Calculated properties

We ran r2SCAN on HSE06 geometries on Be on C's site in 4H-SiC [P63mc] (4H polytype, charge +3, spin 1/2, on the quasi-cubic site of C, about C1 symmetry, nucleus: Si with 3 C at 1.84 to 1.93 Å and 1 Be at 2.37 Å, 3.15 Å from the atom with the most spin) (remark: the isotropic part lacks core polarization) and found that its ²⁹Si a_iso is -66.7 MHz and its anisotropic HF interaction constant b for ²⁹Si (defined by A∥ = a + 2b) is -8.30 MHz. We ran r2SCAN on HSE06 geometries on the V_{Si}–Bi_{Si} pair in diamond cubic Si (charge 0, spin 1/2, about Cs symmetry, nucleus: Si with 3 Si at 2.34 to 2.36 Å, with the most spin, mean of 2 alike) (remark: the ground state is unsure; may be spin-contaminated; the isotropic part lacks core polarization) and found that its ²⁹Si a_iso is -296 MHz and its anisotropic HF interaction constant b for ²⁹Si (defined by A∥ = a + 2b) is -47.8 MHz.